First-principles data

1. the reaction cyclo[C(CCH)CHCHCHCHCH]* + O* → cyclo[C(CCH)CCHCHCHCH]* + OH* on Mo(110): optB88-vdW//rev-vdW-DF2 (remark: the same calculation in rev-vdW-DF2 missed its lab check) activation barrier from reactants adsorbed at infinite separation 1.82 eV
2. conversion of adsorbed CH₃NC(CH₃)O and adsorbed oxygen into adsorbed CH₃NC(CH₂)O and adsorbed OH on Ru(101̄1): optB88-vdW//rev-vdW-DF2 (remark: the same calculation in rev-vdW-DF2 missed its lab check; the barrier may be too low, as DFT didn't follow the whole path) activation barrier from reactants adsorbed at infinite separation 1.17 eV